Simulation summary

| crystal | space group | case | theory | remark | lowest frequency of resonant phonon scattering, identified from phase shifts, sharp or broad [THz] |
|---|---|---|---|---|---|
| corundum-type gallium oxide | - | H interstitial (Hᵢ), charge +1 | PBEsol (partly with r2SCAN force constants) + T-matrix | not checked against measurements; the defect's scattering is probably a little low; a charged defect's resonance can depend on the cell's size | 3.9 |
| 4H-SiC | P63mc | Cd on Si's site, 4H polytype, hexagonal (h) Si site, charge -2 | r2SCAN + T-matrix | not checked against measurements; the defect's scattering is probably a little low; a charged defect's resonance can depend on the cell's size | 4.1 |
| zincite (zinc oxide) | - | O-site C (C_O), charge +4, C relaxed off the site, like an interstitial beside a vacancy | r2SCAN + T-matrix | not checked against measurements; the defect's scattering is probably a little low; a charged defect's resonance can depend on the cell's size; rough, as an atom is too loosely held to be harmonic | 0.70 |
| zinc-blende GeSi | - | Cr interstitial (Crᵢ), ordered model, charge +1, 5 unpaired electrons | r2SCAN + T-matrix | not checked against measurements; leaves out scattering by the defect's spin or reorientation; the real, disordered material conducts heat much less well | 4.7 |
| β-Si3N4 | P63/m | S on N's site, 2c (on the threefold axis) N site, charge +1 | HSE06 (partly with r2SCAN force constants) + T-matrix | not checked against measurements; the defect's scattering is probably a little low; a charged defect's resonance can depend on the cell's size; this method makes the pure crystal's conductivity far too high | 5.2 |
| cassiterite (tin dioxide) | - | Sn vacancy, charge -4 | HSE06 (partly with r2SCAN force constants) + T-matrix | not checked against measurements; the defect's scattering is probably a little low; a charged defect's resonance can depend on the cell's size; the change in the bonds probably reaches beyond the atoms calculated; a lower structure may have been missed; this charge state may not be the stable one | 2.6 |